[r²SCAN+rVV10] P6₃mc InN (112̄0)/Pm3̄m BaSnO₃ (100) interface: work of separation = 2.86 J/m^2, minimum atom–atom distance between film and substrate = 2.07 Å, interfacial dipole = 1.08 eV
[r²SCAN+rVV10] P4/mbm Mo₃B₂ (201)/F4̄3m AlSb (110) interface (remark: this method failed a lab check: work of separation): work of separation = 2.12 J/m^2
[r²SCAN+rVV10] P6₃mc AlN (101̄0)/Cmc2₁ Si₂N₂O (010) interface, coincidence cell 4: work of separation = 4.55 J/m^2, minimum atom–atom distance between film and substrate = 1.75 Å, interfacial dipole = -0.983 eV
[r²SCAN+rVV10] Rh (001) bonded to LiTaO₃ (101̄0) (remark: this method failed a lab check: a work of adhesion's change between two substrates): work of separation = 1.47 J/m^2, min(W_sep, 2γ_metal) = 1.47 J/m^2, Young contact angle θY = 121 °
[r²SCAN+rVV10] Pna2₁ MgSiN₂ (010)/Fm3̄m PbTe (100) interface: work of separation = 0.542 J/m^2, minimum atom–atom distance between film and substrate = 2.45 Å, interfacial dipole = -0.610 eV
[r²SCAN+rVV10] P2₁/c La₂SiO₅ (101̄)/Fm3̄m ZrO₂ (110) interface: work of separation = 1.49 J/m^2, minimum atom–atom distance between film and substrate = 2.02 Å, interfacial dipole = 0.310 eV
[r²SCAN+rVV10] Pm3̄n W (100)/Pnma Ni₂Si (100) interface: work of separation = 5.06 J/m^2, minimum atom–atom distance between film and substrate = 2.41 Å, V_CPD = 0.495 eV
[r²SCAN+rVV10] P3̄m1 Sc₂C (0001)/Pnma TiSi (110) interface: work of separation = 2.66 J/m^2, minimum atom–atom distance between film and substrate = 2.62 Å, V_CPD = -0.0436 eV
[r²SCAN+rVV10] P-3m1 MgI2(0001) on I4/mmm K2HgO2(110): work of separation = 0.213 J/m^2, minimum atom–atom distance between film and substrate = 3.58 Å, interfacial dipole = 0.0998 eV
[r²SCAN+rVV10] Fm3̄m CdO (100)/Fd3̄m MgSc₂S₄ (100) interface: work of separation = 0.821 J/m^2, minimum atom–atom distance between film and substrate = 1.92 Å, interfacial dipole = -2.13 eV
[r²SCAN+rVV10] Pm-3m YPt3(111) on Fm-3m Au(111): work of separation = 3.05 J/m^2, minimum atom–atom distance between film and substrate = 2.87 Å, V_CPD = -0.758 eV
[r²SCAN+rVV10] F4̄3m GaP (111)B/P6₃mc ZnS (0001)A [4H polytype] interface: work of separation = 2.61 J/m^2, minimum atom–atom distance between film and substrate = 2.34 Å, interfacial dipole = -0.562 eV
[r²SCAN+rVV10] Fm-3m SrCl2(111) on P63/mmc LaSeF(0001): work of separation = 0.480 J/m^2, minimum atom–atom distance between film and substrate = 2.44 Å, interfacial dipole = 0.467 eV
[r²SCAN+rVV10] Fm3̄m Ag (100)/Fm3̄m KCl (100) interface (remark: this method failed a lab check: work of separation): work of separation = 0.362 J/m^2
[r²SCAN+rVV10] P63/mmc TaS2(0001) on Pnma PtGe(101): work of separation = 1.21 J/m^2, minimum atom–atom distance between film and substrate = 2.38 Å, V_CPD = 1.09 eV
[r²SCAN+rVV10] P-4m2 Ga2AsP(100) [zincblende (110)] on I4mm Pb2ZrTiO6(110) [perovskite (100)]: work of separation = 0.880 J/m^2, minimum atom–atom distance between film and substrate = 1.87 Å, interfacial dipole = 1.29 eV